| Compound | Symmetry | Theory | Result |
|---|---|---|---|
| K2MnPO3F4 | P21/c | r2SCAN+U shifted to the HSE06 gap | onset of direct absorption at 1 per μm 4.88 eV; calculated onset above band gap 1.14 eV; onset of direct absorption at 10 per μm 5.00 eV; direct absorption at 589 nm 0.00 per μm; efficiency of an ideal solar cell 0.5 μm thick by direct absorption 0.0 % |
| Bi4SnS7 | Cm | r2SCAN+rVV10 | electron density of states mass 0.62 m_e; effective density of conduction states at 300 K 1.2e+19 per cm³; distance to the next conduction band 0.22 eV; hole mass 0.71 m_e; hole density of states mass 1.7 m_e; effective density of valence states at 300 K 5.5e+19 per cm³ |